r2SCAN+U run on CuMoF8 (P21) finished: net spin moment = 0.00 Bohr magnetons per atom
r2SCAN+rVV10 run on tetragonal SrScF₅ (P4/nmm, #129) finished: crystal density = 4.22 g/cm3, energy above the lowest-energy combination of other phases = 85 meV per atom, cohesive energy (E_coh) = 5.74 eV/atom
r2SCAN meta-GGA run on hexagonal Li₅OCl₃ (P6₃/mcm, #193) finished: E_f = -1.89 eV/atom
diffusion Monte Carlo on cohesion (with LDA's fixed nodes, against r2SCAN) run on NiAs-type BeSe finished: cohesive energy correction ΔE_coh from diffusion quantum Monte Carlo = -0.17 eV/atom
r2SCAN+U run on VReCl6 (P-31m) finished: net spin moment = 0.00 Bohr magnetons per atom
r2SCAN meta-GGA run on tetragonal Zr₂Cu₆P₅ (I4/mmm, #139) finished: crystal density = 6.47 g/cm3, energy above the lowest-energy combination of other phases = 208 meV per atom, cohesive energy (E_coh) = 4.39 eV/atom, DOS(E_F) = 0.24 per eV per atom
r2SCAN meta-GGA run on α-NaAlO₂ finished: Debye average elastic wave velocity (v_m) = 5.96 km/s, highest acoustic velocity v_max over all propagation directions = 9.89 km/s, slowest speed of sound in any crystal direction = 4.67 km/s, polycrystalline acoustic impedance = 32.6 MRayl, Cahill–Watson–Pohl κ_L,min at room temperature = 1.67 W/mK
DFT (PBE) run on orthorhombic TmNiSi₂ (Cmcm, #63) finished: V/N = 15.9 Å^3/atom